DFT results

DFT-r2SCAN gives Bi1 Cs1 O8 Re2 (P3̄m1) ((0001) in-plane biaxial strain of -1.5%) a strain normal to the (0001) plane of 2.133 %. DFT-PBEsol gives Al5 Ga1 N6 (P3m1) a density of 3.763 g/cm³, a mean distance to the nearest neighbour of 1.899 Å, a lattice constant a of 3.125 Å, a lattice constant c of 15.07 Å and a mean distance from the Al site to its 4 nearest neighbours of 1.898 Å. WC predicts that a sheet of WMoTe4 has a density of states within about 0.2 eV of the Fermi level of 0.217 states/eV per atom. MACE-MPA-0 (machine-learned potential) gives Ga2AlN3 (P63mc) (remark: without LO-TO splitting) a top optical phonon of 762 cm-1. DFT-PBE predicts that VNb3N4 (R-3m) (at 8 GPa) has a lattice constant a of 3.051 Å, a lattice constant c of 29.90 Å, a density of 7.971 g/cm³, a mean distance to the nearest neighbour of 2.146 Å, a shortest distance from V to its first shell of neighbours of 2.087 Å and a longest distance from V to its first shell of neighbours of 2.087 Å. rVV10 predicts that Mo1 Ta1 Te4 (P2/m) has a volume of 27 Å³/atom. TPSS predicts that In3 S1 Se1 Te1 (Cm) (under 4.5 GPa pressure) has a mean electron mass of 0.12 m_e. PBE+D3(BJ) predicts that Cl8 Nb1 Sc1 (P2) has a bulk modulus of 12 GPa. DFT-PBE predicts that NiPtAl3 (P3m1) has a volume of 15 Å³/atom. DFT-r2SCAN gives Nb1 O8 W3 (C222) (remark: doubtful: it includes the strain energy of another functional's geometry) an energy of formation of -2.1 eV/atom. DFT-PBEsol predicts that Ga1 N1 has a bulk modulus of 189 GPa. As measured, Ga1 N1 (P63mc) has a bulk modulus of 210 GPa (hexagonal, Voigt average of measured single-crystal stiffnesses). DFT-PBE predicts that Ba1 Cs2 Hf1 S4 (P3̄m1) has a density of states within about 0.2 eV of the Fermi level of 0.824 states/eV per atom.